{"compound": "perovskite BaTiO₃ with 3 Ti replaced by Zr in a supercell of 8 formula units", "system": "single quasi-random supercell, zero stress", "method": "HSE06 on r²SCAN+rVV10 geometries", "remark": "not checked against measurements", "formation energy relative to 0.625 perovskite BaTiO₃ + 0.375 perovskite BaZrO₃ [meV per formula unit]": 19.5}